DFT results

| Formula | Symmetry | System | Functional | Result |
|---|---|---|---|---|
| hexagonal Nb2CuAl3 | P63/mmc | - | HSE03 | calculated energy band gap 0.00 eV |
| monoclinic HfNb5C4(100) surface | C2/m | 19.9 Å slab | PBEsol | electronic density of states near the Fermi level (within about 0.2 eV) 0.529 states/eV per atom |
| Ti3PN | Cmcm | (110) surface, 9.1 Å film | r2SCAN | ⟨dNN⟩ 2.110 Å; geometric slab thickness excluding atomic radii 8.084 Å; shortest interatomic distance d_min 1.971 Å |
| tetragonal RbCl2F(110) surface | P4/mmm | 11.2 Å slab | r2SCAN | calculated min. direct gap 2.810 eV |